## GaN, W_Ga, defects of charge +3, no scattering by free electrons or holes, mean over crystal directions
r²SCAN + T-matrix and Boltzmann transport results
remark: this method missed its lab check on dopants that give free carriers; the defect's scattering is probably a little low
lattice thermal conductivity at 300 K (1e17 defects/cm³): 239 W/(m K)
lattice thermal conductivity at 300 K (1e18 defects/cm³): 231 W/(m K)
lattice thermal conductivity at 300 K (1e19 defects/cm³): 183 W/(m K)
lattice thermal conductivity at 300 K (1e20 defects/cm³): 88.4 W/(m K)
lattice thermal conductivity at 300 K (1e21 defects/cm³): 30.8 W/(m K)